Crystal & Space group & Case & Functional & Remark & Result \\
\hline
hafnon (HfSiO$_{4}$) & - & pair made of O-site F and Hf-site La (F$_{\mathrm{O}}$–La$_{\mathrm{Hf}}$), charge -1, spin 1/2, about Cs symmetry, nucleus: O with 1 Si at 1.64 Å and 2 Hf at 2.08 to 2.18 Å, 1.64 Å from the atom with the most spin & HSE06 & this charge is never the stable one & isotropic hyperfine interaction with the oxygen-17 nucleus -95.2 MHz; ¹⁷O anisotropic HFCC A$_{aniso}$ (A∥ = A$_{iso}$ + 2A_aniso) -10.2 MHz; ¹⁷O nuclear quadrupole coupling e²Qq/h -2.56 MHz; asymmetry parameter of the electric-field-gradient (EFG) tensor 0.48; net unpaired spin inside the atomic Voronoi polyhedron 0.073 electrons; s-projected spin magnetization within the atom's PAW sphere 0.010 electrons \\
bare (111)-oriented platinum surface & - & ordered monolayer of the alkyne C8H6 (R-C≡CH → RCC* + ½ H2, R = phenyl) & rev-vdW-DF2 & this kind of calculation missed its lab check; at one density or more, includes a rearrangement of the surface & packing density with the lowest energy per molecule among 3.75, 4.28 and 5 3.75 molecules/nm² \\
reaction Cu(Me-amd)* → Cu* + Me-amd* on Al-terminated θ-CuAl2(001) precovered with 6.2 C2H5 per nm² & - & 1.46 nm² cell, Me-amd: N,N'-dimethylacetamidinate & optB88-vdW//rev-vdW-DF2 & the same calculation in rev-vdW-DF2 missed its lab check on clean surfaces' barriers; the layer has a lower arrangement that the search missed; the barrier may be far too high, as the path may not begin at the reactant's lowest pose; the saddle has no imaginary mode on a rigid slab; the surface itself rearranges & transition-state energy referenced to the vapour-phase reactant -2.31 eV \\
bare Cu(110) & - & ordered monolayer of the thiol C8H18S (R-SH → RS* + ½ H2, R = octyl), 3.72 molecules per nm², 1 per cell & optB88-vdW on rev-vdW-DF2 geometries & this kind of calculation missed its lab check; without the metal adatoms that real thiolates bind; such changes were mostly too negative; noisy by about 0.05 eV; a thicker slab binds a little more weakly & work function shift ΔΦ on coating -0.61 eV \\
a single Cu adatom at an A step (with a square microfacet) of Re(0001) & - & - & transition-state theory on RPBE with r²SCAN+rVV10's prefactor & the same calculation in r2SCAN+rVV10 missed its lab check on barriers; only a scale, as the barrier is under 3 kT & k$_{terrace}$ per path for hopping (T = 400 °C) 1.7e+11 s⁻¹ \\
*MoOF$_{4}$ → *MoOF$_{3}$ + *F on Mo(110) predosed with oxygen to 10.7 atoms nm⁻² & - & 1.12 nm² cell & optB88-vdW//rev-vdW-DF2 & the same calculation in rev-vdW-DF2 missed its lab check on clean surfaces' barriers; the layer rearranges into a higher form than its reference, and a lower one may exist; an adsorbed state may be short-lived; the layer has a lower arrangement that the search missed & forward barrier E$_{a}$,fwd, referenced to the adsorbed reactant 0.35 eV \\
H-covered Ge(001)-2×1 & - & band of the symmetric Ge-H stretch of GeH2 bonded to two Ge (2 modes per cell) at the reacting site before the step H* + H* → H2(g) (with both atoms from the first of two neighbouring top atoms that aren't dimerised (GeH-H and GeH-H); each site atom also has an outer H), 2.6 nm² cell & rev-vdW-DF2 & not checked against measurements & infrared intensity per cell for polarization perpendicular to the surface 24 km/mol \\
cubic TiC & Fm$\bar{3}$m, #225 & vacancy-mediated migration of Ga, on C's site, paired with a vacancy of C & PBEsol on r²SCAN geometries & the same calculation in r2SCAN missed its lab check & E$_{a}$ for diffusion at constant c$_{v}$ 2.59 eV \\
F-covered Au(111) (3.4 F atoms per nm² on the terrace) & - & etch step *AuF + *F → AuF2(g) (the Au is an adatom, and takes F from the terrace), 1.16 nm² cell & transition-state theory on rev-vdW-DF2//r²SCAN+rVV10 & not checked against measurements; the products lie above the transition state & log10 of the kinetic constant in s⁻¹ for going from an intermediate over the transition state at 25 °C 7.9; log10 of the kinetic constant in s⁻¹ for going from an intermediate over the transition state at 250 °C 10.0; log10 of the kinetic constant in s⁻¹ for going from an intermediate over the transition state at 600 °C 11.0 \\
O-vacancy defect near the interface between SiO$_{2}$ and GaN(1$\bar{1}$00) & - & 5.4 Å into the amorphous SiO2 from interface 1, at a site bonded to 2 Si & HSE06 & one site in one model; this method missed its lab check & E(+2/0) − E$_{V}$, with E$_{V}$ of GaN 0.90 eV; energy from the +2/0 defect transition level up to the GaN CBM 2.31 eV; Fermi level above the amorphous SiO$_{2}$ VBM at which charge states +2 and 0 have equal formation energy 1.96 eV; conduction band minimum of amorphous SiO$_{2}$ minus the (+2/0) charge transition level 5.51 eV \\
decomposition of CH$_{3}$CH$_{2}$OH* to CH$_{3}$CHOH* + H* over Ru(0001) in the presence of coadsorbed cyclopentadienyl (Cp) at 1.9 nm⁻² & - & 1.59 nm² cell & RPBE//rev-vdW-DF2 & - & E$_{TS}$ − E(separately adsorbed products) 0.79 eV \\
amorphous HfO$_{2}$ surface with F at an areal density of 6.7 atoms/nm² & - & surface Hf atom (bonded to 4 O and 2 F, and to Cl of the adsorbate; 3.3 Å below the adsorbate-free surface's top heavy atom) beside reacted SiCl4 (split into Cl3Si (on O) and Cl (on Hf)), coverage 0.84 per nm² & PBEsol ΔSCF on r²SCAN+rVV10 geometries & its lab check passed, but had no case like this; one small patch, and a learned potential made the glass; the surface is metastable, as it has a lower form; its calibration, in a metal, may not carry over; other products may be lower; less sure for a transition metal in a compound & Hf 4f7/2 binding energy (referenced to the vacuum level of the adsorbate-free surface, calibrated to one measured line) 22.10 eV \\
cubic diamond (C) & - & pair made of a C vacancy and interstitial H (V$_{\mathrm{C}}$–H$_{\mathrm{i}}$), net spin 2 μB at charge -1 and 1 μB at charge -2 & r2SCAN & such energies were too low in their lab check & E$_{em}$^vert (e⁻ capture, initial q = -1) 0.37 eV; vertical defect-to-conduction-band transition energy, initial charge -2 0.63 eV; photon energy of vertical emission on hole capture at charge -2, if radiative 3.73 eV; vertical valence-band-to-defect transition energy, initial charge -1 3.99 eV \\
(101)-oriented alpha-cristobalite SiO$_{2}$ with 4.9 Q3 Si-OH surface sites per nm² & - & band of the O-H stretch of OH bonded to Al (one mode per cell) at the reacting site after the step Al-O-H* + HfCl4 → Al-O-HfCl3* + HCl (earlier: AlMe3 monomer binds at O-H and loses Me as CH4, then H2O replaces the grafted group's Me with OH, releasing CH4 (twice)), 1.6 nm² cell & r²SCAN+rVV10 & the product may have lower forms & average length of the bonds undergoing the stretching vibration 0.957 Å; Cartesian spring constant between the bonded atoms along the internuclear axis 52.0 eV/Å² \\
Hf$_{0.5}$Zr$_{0.5}$O$_{2}$ in the antipolar Pbca structure, dual-substituted on the cation sublattice with 3.12% Ba and 3.12% W & - & stress-free, one quasi-random Hf15Zr15BaWO64 cell & LDA & not checked against measurements & shortest lattice parameter of the pseudocubic cell 4.987 Å; middle pseudocubic lattice parameter 5.035 Å; longest edge of the pseudocubic cell 5.207 Å \\
BPSG (Si$_{28}$B$_{6}$P$_{4}$O$_{75}$ model, Si:B:P = 14:3:2) & - & reaction B-O + H2S → B-SH + H-O of one molecule with one B-O bond, at one 1.35 Å bond picked as typical, with the attacked B bonded to 3 O, and the leaving O to 1 B and 1 Si at an angle of 142° to the bond, at the transition state & r²SCAN+rVV10 & the glass is a bond-switching model & QTAIM charge of the attacked B center 2.27 e; QTAIM charge of the leaving O atom -1.49 e; AIM charge on the sulfur atom from the reactant molecule -0.39 e; Bader charge on the transferred H atom 0.49 e \\
gas-phase formation of Zr(NH$_{2}$)$_{3}$Cl and HCl from Zr(NH$_{2}$)$_{2}$Cl$_{2}$ and NH$_{3}$ by protonolysis & - & - & collision-limit rate theory on PW6B95-D3(BJ)//ωB97X-D3(BJ) & the same calculation in ωB97M-V missed its lab check on rates; no saddle was found, and the real rate may be far lower & log10 of an upper limit on the rate constant (cm³ molecule⁻¹ s⁻¹) at 100 °C in the high-pressure limit -23.4; log10 of an upper limit on the rate constant (cm³ molecule⁻¹ s⁻¹) at 200 °C in the high-pressure limit -20.4; log10 of an upper limit on the rate constant (cm³ molecule⁻¹ s⁻¹) at 300 °C in the high-pressure limit -18.4; log10 of an upper limit on the rate constant (cm³ molecule⁻¹ s⁻¹) at 400 °C in the high-pressure limit -17.0 \\
CdTe (F-43m) with Al on 6.25% of the Cd sites (9.0×10²⁰ cm⁻³) & - & periodic array of neutral dopants, at the undoped r2SCAN+rVV10 lattice, site symmetry -43m & r2SCAN & not checked against measurements & mean nearest-neighbour distance of aluminum 2.665 Å; deviation of the aluminum position from the ideal site 0.00 Å; average nearest-neighbor distance of the replaced atom in the undoped crystal 2.822 Å \\
wurtzite AlN & P6$_{3}$mc, #186 & pair made of Al-site Hf and Al-site Si (Hf$_{\mathrm{Al}}$–Si$_{\mathrm{Al}}$), charge 0, atom: Si with 4 N at 1.82 to 2.10 Å, part of the defect & r²SCAN ΔSCF & such values missed their lab check; the frozen core may make Si's shifts 10 to 20% too large & Si 2p binding energy minus that of silicon substituting for aluminum in charge state +1 -1.83 eV; initial-state contribution to the Si 2p core-level shift relative to substitutional Si on the Al site in charge state +1 -1.34 eV; final-state component of the Si 2p CLS (vs. Si_Al with q = +1) -0.49 eV \\
interstitial hydrogen in amorphous indium aluminum oxide (In:Al = 2:1) & - & charge -1, as a hydroxyl whose O is bonded to In at 2.15 Å, In at 2.16 Å, with the next O 1.69 Å from H & r2SCAN & a learned potential made the glass; this method's wavenumbers just missed their lab check & O-H stretching vibration wavenumber without anharmonic correction 3398 cm-1; d_O-H 0.977 Å; H Bader charge 0.59 e \\
HfZrO$_{4}$ & Pc, #7 & pair made of Zr-site Al and Hf-site Ta (Al$_{\mathrm{Zr}}$–Ta$_{\mathrm{Hf}}$), an ordered alloy, in its lowest form at each charge & HSE06 & not checked against measurements & minimum principal component of the elastic dipole tensor for q = 0 (positive = expansive) -16.2 eV; intermediate eigenvalue of the elastic dipole tensor in charge state 0 (positive for lattice expansion) -10.7 eV; largest principal value of the elastic dipole tensor in charge state 0 (positive for lattice expansion) 0.5 eV \\
In-Ga-Zn oxide (amorphous, 1:1:4 metal atomic ratio) & - & O atom (neighbours Ga at 1.84 Å (which has 4 O), Ga at 1.88 Å (5 O), Zn at 2.02 Å (5 O), Zn at 2.25 Å (5 O)), defect-free, quenched sample 6 & r²SCAN ΔSCF & not checked against measurements; a learned potential made the glass & ΔE$_{B}$(O 1s) with respect to the pristine-film O average 0.08 eV \\
elementary step H$_{2}$O* + O* → 2OH* on Ti$_{5}$Si$_{3}$(0001) with mixed Si/Ti termination & - & - & optB88-vdW//rev-vdW-DF2 & not checked against measurements; the program warned about an electronic state; an adsorbed atom has sunk below the surface & ΔE$_{rxn}$ (species adsorbed separately) -0.30 eV \\
GaAlAs2 (P-4m2) with C on 3.12% of the As sites (6.8×10²⁰ cm⁻³) & - & ordered alloy, periodic array of neutral dopants, at the undoped r2SCAN lattice, no spin-orbit coupling & LAK on r²SCAN geometries & not checked against measurements & rms hole–defect scattering matrix element of the dopant multiplied by supercell volume Ω, for q = 0.55 Å⁻¹ at 0.21 eV from the valence band maximum 54 eV Å³ \\
the gas-phase addition CrO2Cl2 + NH3 → Cr(NH2O)(OH)Cl2 & - & - & PBE0-D3(BJ) on a saddle from the learned potential OrbMol-v2 & not checked against measurements; DFT didn't confirm this saddle & TS electronic energy relative to the isolated reactants (singlet surface, step 2 of 2) 52.5 kJ mol⁻¹ \\
substrate-free film of 7 cation layers cut parallel to (0001) from a wurtzite-type AlN crystal (P63mc) & - & 2×2 cell, with 3 × (OH⁻ added on the positive face and H⁺ added on the negative face), doped with 1 Y for Al per 33 Å² cell, dopants in the outermost cation layer at the polarization's negative face & PBEsol on r²SCAN+rVV10 geometries & not checked against measurements; includes a lasting rearrangement of the host & solution energy (taking up rock-salt YN and giving off wurtzite AlN) 2.465 eV per Y \\
bare Ir(111) & - & Cl atom (bonded to Nb, and to Ir of the surface; one of 4 alike) of intact adsorbed NbCl5, coverage 0.98 per nm² & RPBE ΔSCF on r²SCAN+rVV10 geometries & not checked against measurements & ΔE$_{B}$(Cl 2p3/2) + Φ(adsorbate-free surface), relative to the average over 5 Cl bonded to Nb in gaseous NbCl$_{5}$ -2.18 eV \\
reaction TiCpCl3* → TiCpCl2* + Cl* on Al-terminated Al3Ti(110) precovered with 17.1 Al per nm² & - & 1.4 nm² cell & harmonic transition-state theory on RPBE//rev-vdW-DF2 & the path may rise further; only an estimate, as no saddle converged; may be too fast, as any rise to the separated fragments isn't counted & log₁₀ of the forward rate constant k$_{f}$ (s⁻¹) at 200 °C 8.7; log₁₀ of the forward rate constant k$_{f}$ (s⁻¹) at 300 °C 9.4; log₁₀ of the forward rate constant k$_{f}$ (s⁻¹) at 400 °C 9.8; common logarithm of the reaction probability per molecule striking the surface from the gas at 300 °C -8.2 \\
SiHCl$_{2}$ adsorbate on the silicon-terminated (111) face of NiSi$_{2}$ already covered by 15.6 additional silicon atoms per square nanometer & - & 1.15 nm² cell & rev-vdW-DF2 & the surface itself rearranges; the layer rearranges into a lower form than its reference & sum of net atomic Bader charges over the adsorbate -0.12 e; change in surface work function after adsorption -0.09 eV; wavenumber of the stiffest harmonic adsorbate mode 2166 cm-1 \\
amorphous In-Zn oxide (In:Zn = 1:3) & - & Zn atom (bonded to 4 O at 1.96 to 2.15 Å), defect-free, quenched sample 5 & HSE06 on r²SCAN geometries & such values missed their lab check; a learned potential made the glass & ⁶⁷Zn NQCC (C_Q) 22.1 MHz \\
Ca and Zr co-doped wurtzite AlN (8.33% and 8.33% of cation sites, respectively) & - & (0001) film at +2% biaxial strain, one quasi-random Al40Ca4Zr4N48 cell, uniform polarization reversal through the layered hexagonal structure & r2SCAN & the same calculation in r2SCAN+rVV10 missed its lab check; real films switch at far lower fields & intrinsic switching field from the maximum slope of the energy path, forward 23.9 MV/cm; intrinsic E$_{c}$ from the steepest slope of the path (backward) 23.1 MV/cm \\
bilayer of a-HfO$_{2}$ on top of a-InGa$_{3}$Zn$_{2}$O$_{8}$ & - & In atom (bonded to 4 O at 2.05 to 2.07 Å; 3.0 Å from the defect's centre; 5.4 Å into the amorphous InGa3Zn2O8 from the other interface) at an O vacancy with added 2 H (charge +4; 6.2 Å into the amorphous InGa3Zn2O8 from the interface) in a stack & HSE06 ΔSCF & atoms' shifts narrowly missed their lab check; one small model of the interface; includes a wider rearrangement of the stack; atoms move off their sites; the passivant doesn't stay bonded at the defect & In 3d CLS vs. mean BE inside defect-free a-InGa$_{3}$Zn$_{2}$O$_{8}$ 1.05 eV \\